β-Si3N4(0001) with 6.0 NH2 and 6.0 NH per nm², reaction N-H* + AlH3(NMe3) → N-AlH2(NMe3)* + H2 (first ligand exchange), 1.50 nm² cell by transition-state theory on rev-vdW-DF2//r²SCAN+rVV10 (remark: r2SCAN+rVV10 missed its lab check on barriers) -> log10 of the first-order rate constant in s⁻¹ for barrier crossing from the adsorbed state at 100 °C -0.1, log10 of the first-order rate constant in s⁻¹ for barrier crossing from the adsorbed state at 200 °C 2.6, log10 of the first-order rate constant in s⁻¹ for barrier crossing from the adsorbed state at 300 °C 4.4, log10 of the first-order rate constant in s⁻¹ for barrier crossing from the adsorbed state at 400 °C 5.7
AlN(10-10) with every surface Al capped by one NH2 and every surface N by one H, reaction N-AlH2(NMe3)* + NH3 → N-AlH(NH2)(NMe3)* + H2 (co-reactant's ligand exchange; following N-H* + AlH3(NMe3) → N-AlH2(NMe3)* + H2; the grafted Al is bonded to one N and two NH2 of the surface), 0.93 nm² supercell by transition-state theory on HSE06-D3(BJ)//r²SCAN+rVV10 (remark: r2SCAN+rVV10 missed its lab check on barriers) -> log10 of the first-order rate constant in s⁻¹ for barrier crossing from the adsorbed state at 300 °C 6.1, log10 of the first-order rate constant in s⁻¹ for barrier crossing from the adsorbed state at 400 °C 6.9
Ge(100)-(2×1), with one OH and one H on each dimer, and every OH on the same side of the row, etch step (*Ge)2(*GeH)Ge(OH) + HCl(g) → (*Ge)(*GeH)GeCl(OH) + *GeH (HCl breaking the Ge-Ge back bond), at the Ge that starts bonded to O at 1.80, Ge at 2.44, Ge at 2.45 and Ge at 2.52 Å, whose 2.45 Å bond breaks, 1.28 nm² cell by transition-state theory on HSE06-D3(BJ)//r²SCAN+rVV10 with a ωB97M-V cluster correction (remark: r2SCAN+rVV10 missed its lab check on barriers; a higher saddle may lie on the way; a lower path may exist; a proton is already shared or passed in the adsorbed state; the saddle covers only a later part of the step) -> base-10 logarithm of the first-order rate constant in s⁻¹ for reaction of the adsorbed reactant at 25 °C -23.4, base-10 logarithm of the first-order rate constant in s⁻¹ for reaction of the adsorbed reactant at 250 °C -7.4, base-10 logarithm of the first-order rate constant in s⁻¹ for reaction of the adsorbed reactant at 600 °C 1.2
ScF3(100) (6-fold coordinated site), ligand transfer F* + AlCl(CH3)2 → CH3* + AlFCl(CH3), which hands CH3 to a top Sc atom (originally bonded to 6 F), 1.62 nm² surface cell by transition-state theory on RPBE//r²SCAN+rVV10 (remark: r2SCAN+rVV10 missed its lab check on barriers; a higher saddle may lie on the way; the products lie above the transition state) -> log10(k [s⁻¹]) from the initial minimum at 150 °C 5.8, log10(k [s⁻¹]) from the initial minimum at 250 °C 7.1, log10(k [s⁻¹]) from the initial minimum at 350 °C 7.9
SiO2 (amorphous, OH coverage 4.1 nm⁻²), reaction O-H* + O-In(OH)2* → (O)2In(OH)* + H2O (condensation; following O-H* + InMe3 → O-InMe2* + CH4 and then O-InMe2* + H2O → O-InMe(OH)* + CH4 and then O-InMe(OH)* + H2O → O-In(OH)2* + CH4; the grafted In is bonded to one O and one OH of the surface), 1.45 nm² supercell by transition-state theory on HSE06-D3(BJ)//r²SCAN+rVV10 with a ωB97M-V cluster correction (remark: not checked against measurements; one patch of a glass that a learned potential made; the products lie above the transition state) -> log₁₀ k at 100 °C (barrier crossing, k in s⁻¹) 10.3, log₁₀ k at 200 °C (barrier crossing, k in s⁻¹) 10.8, log₁₀ k at 300 °C (barrier crossing, k in s⁻¹) 11.2, log₁₀ k at 400 °C (barrier crossing, k in s⁻¹) 11.4
pristine InAs(110) surface, reaction ZnEt2 → ZnEt* + Et* (dissociative adsorption), 1.57 nm² surface cell by transition-state theory on rev-vdW-DF2//r²SCAN+rVV10 (remark: r2SCAN+rVV10 missed its lab check on barriers) -> log₁₀ of the first-order rate constant for reaction from the adsorbed state, in s⁻¹, at 100 °C 7.3, log₁₀ of the first-order rate constant for reaction from the adsorbed state, in s⁻¹, at 200 °C 8.3, log₁₀ of the first-order rate constant for reaction from the adsorbed state, in s⁻¹, at 300 °C 9.0, log₁₀ of the first-order rate constant for reaction from the adsorbed state, in s⁻¹, at 400 °C 9.5
otherwise clean GaP(001)-2×4 with mixed dimers, reaction AsH2C(CH3)3(g) + CH3* → AsHC(CH3)3* + CH4(g) (exchange with a surface group; the molecule's H atom bonds to the surface group's C atom, and the rest of the molecule stays on the surface) at a surface Ga atom, a neighbouring P bears H, 2.36 nm² cell by transition-state theory on rev-vdW-DF2//r²SCAN+rVV10 (remark: not checked against measurements; the barrier may be largely the molecule's release from another site) -> log10 of the first-order rate constant in s⁻¹ for barrier crossing from the adsorbed state at 400 °C -0.5, log10 of the first-order rate constant in s⁻¹ for barrier crossing from the adsorbed state at 550 °C 1.8, log10 of the first-order rate constant in s⁻¹ for barrier crossing from the adsorbed state at 700 °C 3.4
H/Si(111), reaction SnCl2(g) + H* → SnHCl2* (insertion in a surface bond) at a surface Si atom, 1.15 nm² supercell by transition-state theory on HSE06-D3(BJ)//r²SCAN+rVV10 with a CCSD(T) cluster correction (remark: not checked against measurements) -> log10 of the first-order rate constant in s⁻¹ for barrier crossing from the adsorbed state at 800 °C 5.0, log10 of the first-order rate constant in s⁻¹ for barrier crossing from the adsorbed state at 1000 °C 6.2
zinc-blende ZnS(110) with 1 ML H2S relative to surface Zn, 1/3 ML of it dissociated into SH and H, reaction S-H* + Si2Cl6 → S-Si(SiCl3)Cl2* + HCl (first ligand exchange; SiCl3 = trichlorosilyl), 1.22 nm² surface cell by transition-state theory on rev-vdW-DF2//r²SCAN+rVV10 (remark: r2SCAN+rVV10 missed its lab check on barriers; the reference surface relaxed to a lower form) -> log₁₀ of the first-order rate constant for reaction from the adsorbed state, in s⁻¹, at 300 °C 6.3, log₁₀ of the first-order rate constant for reaction from the adsorbed state, in s⁻¹, at 400 °C 7.0
hydroxylated α-Al2O3(0001) surface (15.3 bridging OH nm⁻²), reaction O-AlMe(OiPr)* + O3 → O-AlMe(OCMe2-OOOH)* (oxidant's insertion; following O-H* + AlMe2(OiPr) → O-AlMe(OiPr)* + CH4; the grafted Al is bonded to one O and one OH of the surface), 1.37 nm² surface cell by transition-state theory on RPBE//r²SCAN+rVV10 (remark: not checked against measurements; a barrierless path may exist; a higher saddle may lie on the way; a lower path may exist; a spin crossing wasn't calculated; an electron probably moves on adsorption; its electronic state is in doubt; one determinant describes ozone poorly; the surface has already gained unpaired spins) -> log₁₀ of the first-order rate constant for reaction from the adsorbed state, in s⁻¹, at 100 °C 8.3, log₁₀ of the first-order rate constant for reaction from the adsorbed state, in s⁻¹, at 200 °C 9.2, log₁₀ of the first-order rate constant for reaction from the adsorbed state, in s⁻¹, at 300 °C 9.9, log₁₀ of the first-order rate constant for reaction from the adsorbed state, in s⁻¹, at 400 °C 10.3
otherwise uncovered (110) surface of GaSb, reaction SH* → S* + H* (decomposition of an adsorbed fragment; the group's H moves to a surface Sb atom that is three or more bonds from its site, and its S atom bonds to a surface Sb atom that is bonded to its site) at two bonded surface atoms (Ga-SH and Sb-H), 1.58 nm² surface cell by transition-state theory on r²SCAN+rVV10 (remark: this method missed its lab check on barriers) -> log10 k (k in s⁻¹) at 400 °C -1.2, log10 k (k in s⁻¹) at 550 °C 1.2, log10 k (k in s⁻¹) at 700 °C 3.0
(110) surface of niobium carrying 0.8 Br per nm² on the terrace, etch step *NbBr2 + *Br → NbBr3(g) (the Nb is an adatom, and takes Br from the terrace), 1.23 nm² surface cell by transition-state theory on rev-vdW-DF2//r²SCAN+rVV10 (remark: not checked against measurements; a higher saddle may lie on the way; the products lie above the transition state) -> log10 k for crossing the barrier at 25 °C (k in s⁻¹) 5.4, log10 k for crossing the barrier at 250 °C (k in s⁻¹) 8.4, log10 k for crossing the barrier at 600 °C (k in s⁻¹) 9.9
hydroxylated rutile SnO2(110) (4.7 terminal OH nm⁻², 4.7 bridging OH nm⁻²), reaction O-H* + GaCl3 → O-GaCl2* + HCl (first ligand exchange), 1.29 nm² surface cell by transition-state theory on RPBE//r²SCAN+rVV10 (remark: r2SCAN+rVV10 missed its lab check on barriers; a lower path may exist; other bonds change too; sensitive to the slab's thickness) -> log₁₀ of the first-order rate constant for reaction from the adsorbed state, in s⁻¹, at 100 °C 0.8, log₁₀ of the first-order rate constant for reaction from the adsorbed state, in s⁻¹, at 200 °C 3.4, log₁₀ of the first-order rate constant for reaction from the adsorbed state, in s⁻¹, at 300 °C 5.1, log₁₀ of the first-order rate constant for reaction from the adsorbed state, in s⁻¹, at 400 °C 6.3
hydroxylated monoclinic HfO2(-111), with 2.3 terminal OH and 2.3 bridging OH per nm², reaction W(CO)6 → W(CO)5* + CO (neutral ligand's displacement), 1.31 nm² cell by transition-state theory on HSE06-D3(BJ)//r²SCAN+rVV10 (remark: not checked against measurements; a more strongly bound state lies off this path; the barrier may be largely the molecule's release from another site) -> log₁₀ of the first-order rate constant for reaction from the adsorbed state, in s⁻¹, at 100 °C -5.8, log₁₀ of the first-order rate constant for reaction from the adsorbed state, in s⁻¹, at 200 °C -1.8, log₁₀ of the first-order rate constant for reaction from the adsorbed state, in s⁻¹, at 300 °C 0.7, log₁₀ of the first-order rate constant for reaction from the adsorbed state, in s⁻¹, at 400 °C 2.5
amorphous InGaZnO4 surface bearing 6.9 OH groups per nm², reaction O-SiHCl2* + H2O → O-SiHCl(OH)* + HCl (co-reactant's ligand exchange; following O-H* + SiHCl3 → O-SiHCl2* + HCl; the grafted Si is bonded to one O of the surface), 1.16 nm² surface cell by transition-state theory on HSE06-D3(BJ)//r²SCAN+rVV10 (remark: r2SCAN+rVV10 missed its lab check on barriers; a higher saddle may lie on the way; a lower path may exist; one patch of a glass that a learned potential made) -> log₁₀ of the first-order rate constant for reaction from the adsorbed state, in s⁻¹, at 300 °C 1.1, log₁₀ of the first-order rate constant for reaction from the adsorbed state, in s⁻¹, at 400 °C 2.7
β-PbF2 (111) facet, ligand transfer F* + Si(CH3)4 → CH3* + SiF(CH3)3, which hands CH3 to a top Pb atom (originally bonded to 7 F), 1.35 nm² surface cell by transition-state theory on ωB97M-V//r²SCAN+rVV10 (remark: r2SCAN+rVV10 missed its lab check on barriers; a lower path may exist; a surface atom is also pulled from its site) -> log10 of the first-order rate constant in s⁻¹ for reaction of the adsorbed reactant at 150 °C -9.9, log10 of the first-order rate constant in s⁻¹ for reaction of the adsorbed reactant at 250 °C -5.7, log10 of the first-order rate constant in s⁻¹ for reaction of the adsorbed reactant at 350 °C -2.9